formula, space group, case, functional, remark, result
SiO2, #9, -, WC, doubtful, hole effective mass m_h* harmonically averaged over directions 2.829 m0
SrNiH6, #166, -, PBEsol, -, hole effective mass m_h* harmonically averaged over directions 0.515 m0; Hill-averaged shear modulus G_H 25.72 GPa; Young's modulus (Voigt–Reuss–Hill average) 63.90 GPa; elastic stiffness coefficient c11 83.08 GPa; elastic stiffness coefficient c12 19.62 GPa
C5H3Br2N, #42, -, r²SCAN+rVV10, -, hole effective mass m_h* harmonically averaged over directions 1.262 m0
ordered K0.5Rb0.5CdCoCl6, #5, -, PBEsol, doubtful, hole effective mass m_h* harmonically averaged over directions 4.861 m0
ordered NaIn0.5Ga0.5S2, #38, -, WC, doubtful, hole effective mass m_h* harmonically averaged over directions 1.605 m0
C12H16Cl4N2O6Pt, #2, at 4 gigapascals, r²SCAN+D3(BJ), doubtful, hole effective mass m_h* harmonically averaged over directions 4.961 m0
KTlCdSiS4, #23, -, TASK, -, hole effective mass m_h* harmonically averaged over directions 1.614 m0
C48H20I4, #2, -, rVV10, doubtful, hole effective mass m_h* harmonically averaged over directions 4.027 m0
Pb5CdSeTe5, #156, "ε_biax = -2.4% in the (0001) plane, all other strains zero", SCAN+rVV10, -, hole effective mass m_h* harmonically averaged over directions 0.152 m0
BaMg2P2O8, #147, "biaxial ε_∥ = -2%, (0001) plane", PBEsol, doubtful, hole effective mass m_h* harmonically averaged over directions 4.792 m0
NbSeSH, R3m, -1.5% uniaxial strain along [11-20], AM05, -, hole effective mass m_h* harmonically averaged over directions 0.814 m0
LaFBr2, #160, keeping the LaFI2 lattice, SCAN+rVV10, -, hole effective mass m_h* harmonically averaged over directions 2.219 m0
Hg3SbI3, #6, -, PBEsol, doubtful: the gap is so narrow that the bands may be inverted, hole effective mass m_h* harmonically averaged over directions 0.057 m0
Ba4Sb2S, I4/mmm, -, r²SCAN+SOC, -, hole effective mass m_h* harmonically averaged over directions 0.479 m0
Ga7N2P5, #119, "ε_[001] = +1.5%, uniaxial", r2SCAN, -, "hole effective mass m_h* harmonically averaged over directions 0.217 m0; E_strain 1.423 meV atom⁻¹; uniaxial stress (+ tensile, − compressive) 1.759 GPa"
delafossite ScCuO2, #166, "biaxial ε_∥ = +4.5%, (0001) plane", r²SCAN-L, doubtful, hole effective mass m_h* harmonically averaged over directions 1.074 m0
FrKNaBi, #164, -, r2SCAN, doubtful: the gap is so narrow that the bands may be inverted, hole effective mass m_h* harmonically averaged over directions 0.716 m0
zinc-blende Si0.5Ge0.5, #216, "uniaxially strained by +2% along [001], zero transverse strain", rSCAN, -, "hole effective mass m_h* harmonically averaged over directions 0.151 m0; E_strain 3.911 meV atom⁻¹; uniaxial stress (+ tensile, − compressive) 2.928 GPa"
elpasolite Cs2NaScCl6, -, "biaxial ε_∥ = -2%, (001) plane", r2SCAN, doubtful, hole effective mass m_h* harmonically averaged over directions 1.625 m0
ScN, #136, -, mTASK, -, hole effective mass m_h* harmonically averaged over directions 1.905 m0
CsNaZnS2, #15, "uniaxially strained by +3% along [100], zero transverse strain", r2SCAN, -, "hole effective mass m_h* harmonically averaged over directions 0.932 m0; E_strain 2.559 meV atom⁻¹; uniaxial stress (+ tensile, − compressive) 1.113 GPa"
K2HgSiTe4, #121, "ε_[001] = +1.5%, uniaxial", MVS, doubtful, hole effective mass m_h* harmonically averaged over directions 0.790 m0
K2GeBr4, #139, -, MS0, -, hole effective mass m_h* harmonically averaged over directions 0.154 m0
BaPd2Te4, #11, -, mBEEF, -, hole effective mass m_h* harmonically averaged over directions 0.696 m0